First-principles data

When the band of the Si-O stretch of O bonded to Si and Zn (one mode per cell) at the reacting site after the step Zn-O-H* + Hf(NMe2)4 → Zn-O-Hf(NMe2)3* + HNMe2 (earlier: ZnMe2 binds at O-H and loses Me as CH4, then H2O replaces the grafted group's Me with OH, releasing CH4) on α-cristobalite SiO2(101) with 4.9 single silanols per nm² (1.6 nm² cell) is calculated with rev-vdW-DF2 (remark: the product may have lower forms), the bond length averaged over the stretching bonds is 1.592 Å.